First-principles data

According to HSE06 on r²SCAN+rVV10 geometries, an unsupported (001) nanosheet comprising 6 cationic layers of t-HfO2 (P42/nmc) (indexing cell 3.6 Å × 3.6 Å × 5.2 Å, O-to-NH substitution density of 1 per 25 Å² per side) (remark: not checked against measurements; it may have no barrier to the lower form; sensitive to the arrangement of H; only metastable; the k-mesh can miss a band edge) has a χ (bulk CBM, two-surface average) of 1.76 eV.
According to RPBE on rescaled rev-vdW-DF2 geometries, diffusion of subsurface N toward the Ir(111) surface (1.7 N atoms/nm², from the lowest-energy site at a depth of 2.15–4.3 Å to the lowest-energy site within 2.15 Å below the surface) has an overall activation barrier E_a (not ZPE-corrected) of 2.24 eV.
According to r²SCAN+rVV10, tetrakis(tert-butoxo)hafnium adsorbed on a full inhibitor layer of 3-hexyne (bound by hexyne → C6H9* + ½ H2; 2.7 per nm²), less one molecule per cell, on clean (111) facet of Cu (1.48 nm² supercell) has a shortest adsorbate–surface H–Cu distance (H of the adsorbate, Cu of the surface) of 2.77 Å, a z(Hf, precursor) − z(top heavy atom, undisturbed layer) of 2.8 Å and a total Bader charge of the adsorbed molecule of -0.02 e.
According to B3LYP-D4/C-PCM, the first transition state (TS1) for OH⁻ attack on SiF3-OSi(OH)3 (a cluster representing SiO2) leading to Si–O bond rupture in water (3 further explicit waters, etchant at 1 mol/L, associative path; at this point: Si-O forms and H transfer) (remark: the vibrations don't confirm a saddle) has an interatomic distance r(Si-O) for the bond to the departing group of 1.591 Å, a magnitude of the imaginary frequency ν‡ of 9 cm^-1, a forming Si–O bond distance of 2.382 Å and an angle between the forming bond and the leaving-group bond of 85 deg.
According to transition-state theory on HSE06-D3(BJ)//r²SCAN+rVV10, bis(tert-butylimido)bis(dimethylamido)molybdenum adsorbed on OH-terminated a-WO3 (4.1 OH/nm²) as a model for tungsten native oxide (A = 1.46 nm², P = 10 Pa) (remark: not checked against measurements; one patch of a glass that a learned potential made) has a base-10 logarithm of the equilibrium fractional coverage of the intact adsorbate at 250 °C, without reactions of -6.5.
At the r²SCAN level, C on Si's site in WSi2 (I4/mmm) (remark: not checked against measurements) shows a relative formation energy of C (most stable site = 0) under extreme W-rich conditions, at which a native defect forms at no energy cost of 0.00 eV, a relative formation energy of C (most stable site = 0) under extreme Si-rich conditions, at which a native defect forms at no energy cost of 2.01 eV and a defect formation energy relative to the lowest-energy C site, with chemical potentials halfway between their extremes of 0.00 eV.
At the r²SCAN+rVV10 level, Mo(C6H6)2 adsorbed on a full inhibitor layer of acetylacetone (enol) (bound by Hacac → C5H7O2* + ½ H2; 3.3 per nm²), less one molecule per cell, on clean (110) facet of Mo (1.54 nm² supercell) (remark: not checked against measurements; a structure isn't fully relaxed) shows a molecular adsorption energy (negative if bound) of -0.81 eV.
According to RPBE//r²SCAN+rVV10, the reaction SH* → S* + H* (decomposition of an adsorbed fragment; the group's H moves to a surface Si atom that is two bonds from its site, and its S atom bonds to a surface Si atom that is two bonds from its site) at the two atoms of one dimer (Si-SH and Si-H) on otherwise bare Si(001)-(2×1) (2.36 nm² surface cell) (remark: not checked against measurements; its electronic state is in doubt) has an energy of reaction of -0.11 eV.
According to RPBE ΔSCF on r²SCAN+rVV10 geometries, a Si atom (in C3H9Si; bonded to 3 C, and to N of the surface) of the adsorbed product of the step N-H* + SiMe3(NMe2) → N-SiMe3* + HNMe2 on TiN(111), with a full layer of NH in the places of the next N (coverage 1.08 per nm²) (remark: not checked against measurements; an idealized termination; the product may have lower forms; the hole is probably overscreened in this small cell) has a core-level Si 2p3/2 binding-energy shift (relative to Si bonded to N and 3 C in gaseous SiMe3(NMe2), after adding the adsorbate-free surface's work function) of -2.52 eV.
According to HSE06-D3(BJ)//r²SCAN+rVV10, the reaction Al* + Hhfac(g) → Al(hfac)* + H* (on O) at a top Al atom (originally bonded to 3 O) on bare (0001) face of alpha-phase Al2O3 (1.37 nm² surface cell) (remark: not checked against measurements) has a reaction energy of the ligand uptake step of -3.02 eV.
According to binary-encounter-Bethe (BEB) theory on Hartree-Fock orbitals with an ωB97M-V threshold, gaseous GaCl (name: gallium monochloride) (remark: not checked against measurements) has a total cross section for ionization by electron impact at 70 eV of 6.50 Å², a total cross section for ionization by electron impact at 100 eV of 6.19 Å², a total cross section for ionization by electron impact at 200 eV of 4.87 Å², a total cross section for ionization by electron impact at 500 eV of 2.96 Å² and a total cross section for ionization by electron impact at 1000 eV of 1.86 Å².
At the transition-state theory on HSE06-D3(BJ) on r²SCAN+rVV10 geometries level, one Ne atom on free-standing graphene with a six-atom hole (one ring) whose 6 rim atoms each carry one H (remark: not checked against measurements; rough, by a factor of ten or more; no tunnelling) shows a log10 of the crossing frequency in s⁻¹ through a single pore from the gas at 1 bar, 25 °C of -8.9 and a log10 of the crossing frequency in s⁻¹ through a single pore from the gas at 1 bar, 400 °C of -0.4.
According to ωB97M-V//r²SCAN+rVV10, the ligand transfer F* + SiHCl(CH3)2 → Cl* + SiHF(CH3)2, which hands Cl to the added Al atom (originally bonded to 5 F) on α-AlF3(01-12) with one added AlF3 unit (1.92 nm² cell) (remark: not checked against measurements) has an adsorption energy E_ads prior to reaction, with negative values for exothermic adsorption of -1.05 eV, an overall reaction energy, separated reactants to separated products of 0.13 eV, a ΔE_rxn (separated reactants → adsorbed products, before desorption) of -0.18 eV, a product desorption energy of 0.32 eV and an E_rxn for the most stable form of the surface found, isolated reactants to isolated products of -0.09 eV.
According to HSE06 on r²SCAN+rVV10 geometries, the MoSe2 (bottom)/H-WSTe (top) bilayer with AbA CaC stacking and Te-W-S planes in ascending order (registry given bottom first, anions in caps, strained to a shared lattice constant a) (remark: not checked against measurements) has a vacuum-aligned VBM at Γ (upper-side vacuum) of -6.160 eV, a contribution of layer 1 from the bottom to the valence band maximum of 2 %, a contribution of layer 2 from the bottom to the valence band maximum of 98 %, a conduction band edge at K with respect to the vacuum level above the slab of -5.297 eV, a layer 1 character of the conduction-band minimum (bottom layer = 1) of 100 % and a layer 2 character of the conduction-band minimum (bottom layer = 1) of 0.00 %.
According to HSE, B on Si's site next to B on Si's site in 4H-SiC (P63mc) (in its lowest form at each charge) (remark: the pair may not be bound; not checked against measurements) has a change in defect formation energy at -1.5% volumetric strain under hydrostatic deformation, charge state -2, Fermi level at the VBM of -270 meV, a change in defect formation energy at +1.5% volumetric strain under hydrostatic deformation, charge state -2, Fermi level at the VBM of 257 meV, an E_form(ε_biax = -2%) − E_form(ε_biax = 0), (001) plane, q = -2, E_F = E_V of -856 meV, an E_form(ε_biax = +2%) − E_form(ε_biax = 0), (001) plane, q = -2, E_F = E_V of 402 meV, a change in defect formation energy at -1% strain under uniaxial stress along [100] for charge state -2, most favorable orientation, Fermi level at the VBM of -268 meV and a change in defect formation energy at +1% strain under uniaxial stress along [100] for charge state -2, most favorable orientation, Fermi level at the VBM of 47 meV.
According to HSE, a carbon substitutional on silicon adjacent to an aluminum substitutional on silicon in alpha-quartz silica (charge +1, spin 1, about C1 symmetry, nucleus: O with 1 Si at 1.60 Å and 1 Al at 1.68 Å, 5.17 Å from the atom with the most spin) has an oxygen-17 hyperfine interaction tensor eigenvalue closest to zero of 4.11 MHz, a ¹⁷O principal hyperfine coupling constant (middle by magnitude) of 4.27 MHz, a ¹⁷O principal hyperfine coupling constant (largest in magnitude) of -16.6 MHz and an A_iso^core(¹⁷O) of 5.77 MHz.
At the LAK level, CaMgPd (Pnma) (r²SCAN geometry, b < a < c setting) shows a ballistic conductance per unit area across the (001) plane of 0.421 ×10¹⁵ S/m², a ballistic conductance per unit area across the (100) plane of 0.448 ×10¹⁵ S/m², a ballistic conductance per unit area across the (010) plane of 0.467 ×10¹⁵ S/m², a ballistic conductance per unit area across the (110) plane of 0.502 ×10¹⁵ S/m², a ballistic conductance per unit area across the (101) plane of 0.435 ×10¹⁵ S/m² and a ballistic conductance per unit area across the (011) plane of 0.477 ×10¹⁵ S/m².
At the r²SCAN level, an O vacancy with added N near the interface of orthorhombic Hf0.5Zr0.5O2(100) on amorphous SiO2 (in orthorhombic Hf0.5Zr0.5O2, 0.3 Å from interface 1) (remark: one site in one model; shallow levels aren't counted; includes a wider rearrangement of the stack) shows a lowest-formation-energy charge state at the VBM of orthorhombic Hf0.5Zr0.5O2 of 3 e and a lowest-energy charge state with the Fermi level at the conduction-band minimum of orthorhombic Hf0.5Zr0.5O2 of -1 e.
According to rev-vdW-DF2, bond cleavage in SiClCH3* yielding CH3* and SiCl* on a hexagonal MoSi2(10-11) surface terminated by Si atoms has a length of the breaking C-Si bond in the transition state of 2.19 Å, a ν‡ (magnitude of the imaginary frequency, fixed slab) of 226 cm^-1, a net charge on the adsorbate at the saddle point (Bader partitioning) of -0.30 e and a ZPE difference between transition state and initial state of -0.04 eV.
At the PBE0-D3(BJ)/SMD//B3LYP-D4 with 12 explicit outer waters level, the reaction [Zn(H2O)6]²⁺ + C6H4NO2⁻ ⇌ [Zn(C6H4NO2)(H2O)4]⁺ + 2 H2O in aqueous solution (ligand, in any protonation state: picolinate) (remark: the same calculation in ωB97M-V/SMD missed its lab check; the method's mean absolute error on like measurements is 2.2 log units) shows a common logarithm of the equilibrium binding constant at 25 °C of 8.5.
According to r²SCAN on HSE06 geometries, a carbon substitutional on oxygen in HfZrO4 (HZO) (Pc) (polar orthorhombic phase, Hf and Zr in alternate (001) planes, charge +3, spin 1/2, on the O site with 2 Hf and 2 Zr at a mean 2.19 Å, about C1 symmetry, nucleus: O with 1 C at 1.39 Å, 2 Zr at 2.19 to 2.34 Å and 1 Hf at 2.25 Å, 1.39 Å from the atom with the most spin) (remark: in a test radical the isotropic part was over 25% off the all-electron value) has a ¹⁷O Fermi contact term of -18.4 MHz and an anisotropic ¹⁷O hyperfine coupling constant b (A∥ = a + 2b) of -13.1 MHz.
At the r²SCAN+rVV10//rev-vdW-DF2 level, solid C8H18Si2 (SMILES C[Si](C)(C)C#C[Si](C)(C)C) (2 formula units per primitive cell of the P21/c molecular crystal) (remark: the same calculation in rev-vdW-DF2 missed its lab check on differences between like compounds) shows an E_sub (no ZPE or thermal corrections) of 78.8 kJ/mol and an enthalpy change on sublimation at 298 K of 72.9 kJ/mol.
According to r²SCAN+SOC + Boltzmann transport with a constant mean free path, Li2LaTa2O7 (I4/mmm) (r2SCAN structure) (remark: not checked against measurements) has a three-axis average of the transverse orbital MR at a field-mean free path product of 100 T nm of 0.33 %, a three-axis average of the transverse orbital MR at a field-mean free path product of 1000 T nm of 21 %, a longitudinal orbital MR (three-axis average, field × mean free path = 100 T nm) of 0.069 % and a longitudinal orbital MR (three-axis average, field × mean free path = 1000 T nm) of 2.0 %.
At the ωB97M(2)//PBE0-D3(BJ) level, the gas-phase reaction GeCl3(OtBu) → GeCl3 + OtBu (remark: not checked against measurements) shows a reaction enthalpy for bond cleavage at 298 K of 373.4 kJ/mol.
At the HSE06 on r²SCAN+rVV10 geometries level, antipolar Pbca Hf0.5Zr0.5O2 co-doped with 3.12% Y and 3.12% Gd on the cation sublattice and charge-compensated by 1.56% vacancies on the O sublattice (fully relaxed Hf15Zr15YGdO63 supercell, one special quasi-random structure) (remark: not checked against measurements; 4f levels left out) shows a calculated band gap E_g (counting any defect levels) of 5.02 eV.
According to optB88-vdW//rev-vdW-DF2, Ir(PF3)* dissociation into Ir* and PF3* on Si-terminated IrSi(011) (b < a < c setting) (remark: this method puts whole depositions too far uphill) has a reaction energy relative to isolated adsorbed species, without coadsorbate interactions of 0.87 eV.
At the rev-vdW-DF2 level, the fragmentation of adsorbed SiFCH3 into CH3 and SiF adspecies on Si-terminated TiSi2(111), Strukturbericht C54 (remark: not checked against measurements) shows a reaction energy relative to isolated adsorbed species, without coadsorbate interactions of 0.49 eV.
At the RPBE//rev-vdW-DF2 level, the elementary step AlCl2F* + * → AlCl2* + F* on Al3Ti(110) with Al termination (remark: this method puts whole depositions too far uphill) shows a reaction energy relative to isolated adsorbed species, without coadsorbate interactions of 0.40 eV.
At the r²SCAN+rVV10//rev-vdW-DF2 level, the reaction NH3* + I* → NH2* + HI* on Co/Si-terminated CoSi(100) (remark: the same calculation in rev-vdW-DF2 missed its lab check; the slab's lower magnetic state isn't used) shows an E_TS − E_IS, with the reactants adsorbed separately as the initial state of 1.43 eV.
According to r²SCAN, an O atom (bonded to 3 In; 3.11 Å from the defect) at an O vacancy holding one H (charge +1; as H on metal; the missing O was bonded to 2 In and 1 Zn; nearest metals In at 1.7 Å, In at 2.4 Å, Ga at 3.1 Å, Zn at 3.3 Å and In at 3.6 Å) in amorphous InGaZnO4 of low density (4.75 g/cm³) (remark: such values missed their lab check; a learned potential made the glass) has a ¹⁷O quadrupole coupling constant (C_Q) of 5.73 MHz and a η_Q of 0.67.
At the r²SCAN+rVV10 level, a Pca2_1 ZrO2 (010) slab in vacuum (7 cation layers) (without surface passivation, polar axis along [001]) (remark: not checked against measurements) shows a CN_eff (cation layer 7 from the higher-E_vac side) of 5.4.
At the ωB97M(2)//PBE0-D3(BJ) level, the gas-phase reaction Pt(mmp)2 → Pt(mmp) + mmp (mmp: 1-methoxy-2-methyl-2-propoxo) (remark: not checked against measurements) shows a reaction enthalpy for bond cleavage at 298 K of 440.3 kJ/mol.